First-principles data

Rb2TeBr3ClI2 (space group Cm, No. 8); DFT (PBEsol); K0: 11 GPa
Co3PdNi4 (space group R3m, No. 160), substitutional Cu impurity at the Ni site (Cu_Ni) (site 2 of 4), x_Cu = 6.25%; DFT (PBEsol); density of electronic states g(E) within roughly 0.4 eV on either side of the Fermi level: 1.233 states/eV per atom; spin polarization near the Fermi level: -61.93 %; total magnetization of the cell: 30.39 μ_B; largest single-site spin moment (m_max): 1.827 μ_B
Ba4Ag2O (space group P21/m); r2SCAN+SOC; density of electronic states g(E) within roughly 0.4 eV on either side of the Fermi level: 0.717 states/eV per atom
MgTi2Rh3 (space group P4/mmm, No. 123), neutral B interstitial (B_i), 24-atom supercell; r2SCAN meta-GGA; density of electronic states g(E) within roughly 0.4 eV on either side of the Fermi level: 0.567 states/eV per atom